Simulation summary

Calculations on As_Si in β-Si3N4 (net spin 0 μB at charge -1 and 1 μB at charge -2) with DD-r2SCAN (remark: it has rearranged away from the named sites; one charge is never the lowest (negative U); the carrier changes its orbital on the way; such barriers missed their lab check, and real ones can be far lower) yield a Marcus barrier for electron capture in charge state -1 of 0.01 eV and a Marcus barrier for hole capture in charge state -2 of 2.15 eV.
With DD-r2SCAN, we obtain for P on O's site in monoclinic HfO2 (space group P21/c) (on the O site with 3 Hf neighbours at a mean 2.08 Å, net spin 1 μB at charge +2 and 0 μB at charge +1, in a metastable form at charge +1) (remark: it has rearranged away from the named sites; one charge is never the lowest (negative U); the host also self-traps holes; such barriers missed their lab check, and real ones can be far lower) a Marcus barrier for hole capture in charge state +1 of 1.11 eV.
With DD-r2SCAN, we obtain for Al on Si's site next to Au on Si's site in diamond cubic Si (space group Fd-3m) (net spin 1 μB at charge +1 and 2 μB at charge 0) (remark: the spin is unsure; such barriers missed their lab check, and real ones can be far lower) a Marcus barrier for hole capture in charge state 0 of 0.03 eV.
Calculations on Li_Zr in monoclinic ZrO2 (space group #14) (net spin 1 μB at charge 0 and 0 μB at charge -1) with HISS (remark: the host also self-traps holes; such barriers missed their lab check, and real ones can be far lower) yield a Marcus barrier for hole capture in charge state -1 of 0.02 eV.
Calculations on Ru_Al in α-Al2O3 (space group #167) (net spin 2 μB at charge -3 and 1 μB at charge -4, in a metastable form at charge -3) with DFT (r2SCAN) (remark: one charge is never the lowest (negative U); an unsure charge correction; one vibration describes it poorly; from an extrapolated curve; such barriers missed their lab check, and real ones can be far lower) yield a Marcus barrier for electron capture in charge state -3 of 0.63 eV and a Marcus barrier for hole capture in charge state -4 of 1.39 eV.
With hybrid DFT (HSE06), we obtain for the Sn_Si-V_O associate in alpha-quartz SiO2 (net spin 0 μB at charge +2 and 1 μB at charge +1) (remark: it has rearranged away from the named sites; one charge is never the lowest (negative U); an unsure charge correction; other motions may carry the capture; one vibration describes it poorly; such barriers missed their lab check, and real ones can be far lower) a Marcus barrier for electron capture in charge state +2 of 1.09 eV.
With hybrid DFT (HSE06), we obtain for Au on Ga's site in wurtzite GaN (space group P63mc) (net spin 2 μB at charge 0 and 1 μB at charge -1) (remark: such barriers missed their lab check, and real ones can be far lower) a Marcus barrier for electron capture in charge state 0 of 0.86 eV and a Marcus barrier for hole capture in charge state -1 of 0.65 eV.
Calculations on Ni on Si's site in 4H-SiC (space group P63mc) (on the hexagonal site of Si, net spin 1 μB at charge +1 and 2 μB at charge 0) with DD-r2SCAN (remark: such barriers missed their lab check, and real ones can be far lower) yield a Marcus barrier for hole capture in charge state 0 of 0.05 eV.
Calculations on C_O in monoclinic Ga2O3 (on the O site with 3 Ga neighbours at a mean 1.91 Å, net spin 0 μB at charge +4 and 1 μB at charge +3, in a metastable form at charge +4) with DD-r2SCAN (remark: it has rearranged away from the named sites; one charge is never the lowest (negative U); an unsure charge correction; such barriers missed their lab check, and real ones can be far lower) yield a Marcus barrier for electron capture in charge state +4 of 0.17 eV.
With DFT (r2SCAN), we obtain for V_Al in 2H-AlN (net spin 1 μB at charge -2 and 0 μB at charge -3, in a metastable form at charge -2) (remark: other motions may carry the capture; the carrier moves to other atoms on the way, and a lower barrier may exist; such barriers missed their lab check, and real ones can be far lower) a Marcus barrier for hole capture in charge state -3 of 1.36 eV.
With DD-r2SCAN, we obtain for Rh_Ga in ZnGaInO4 (space group #10) (with its cations ordered, net spin 0 μB at charge +2 and 1 μB at charge +1) (remark: a lower electronic state was found; such barriers missed their lab check, and real ones can be far lower) a Marcus barrier for electron capture in charge state +2 of 0.77 eV, a classical hole capture barrier at charge +1 from the configuration coordinate diagram of 0.00 eV and a Marcus barrier for hole capture in charge state +1 of 0.01 eV.
Calculations on Pt_Hf in ordered Hf0.5Zr0.5O2 (space group #7) (net spin 1 μB at charge +1 and 0 μB at charge 0) with DD-r2SCAN (remark: the host also self-traps holes; such barriers missed their lab check, and real ones can be far lower) yield a Marcus barrier for hole capture in charge state 0 of 0.03 eV.
Calculations on Hg_Si in zinc-blende Si0.5Ge0.5 (space group #216) (an ordered alloy, net spin 2 μB at charge 0 and 1 μB at charge -1) with DFT (r2SCAN) (remark: the spin is unsure; the carrier changes its orbital on the way; such barriers missed their lab check, and real ones can be far lower) yield a Marcus barrier for electron capture in charge state 0 of 1.26 eV and a Marcus barrier for hole capture in charge state -1 of 0.26 eV.
With DFT (r2SCAN), we obtain for a vacancy of Si in Si2N2O (space group Cmc21) (net spin 0 μB at charge -2 and 1 μB at charge -3, in a metastable form at charge -3) (remark: a lower electronic state was found; other motions may carry the capture; the carrier changes its orbital on the way; one vibration describes it poorly; such barriers missed their lab check, and real ones can be far lower) a Marcus barrier for hole capture in charge state -3 of 0.02 eV.
With HISS, we obtain for V_O in HfSiO4 (space group #141) (net spin 0 μB at charge +2 and 1 μB at charge +1) (remark: one charge is never the lowest (negative U); other motions may carry the capture; one vibration describes it poorly; such barriers missed their lab check, and real ones can be far lower) a Marcus barrier for electron capture in charge state +2 of 0.17 eV.
Calculations on V_O in cubic Y2O3 (space group #206) (net spin 0 μB at charge 0 and 1 μB at charge -1) with DFT (r2SCAN) (remark: from an extrapolated curve; such barriers missed their lab check, and real ones can be far lower) yield a Marcus barrier for electron capture in charge state 0 of 0.12 eV.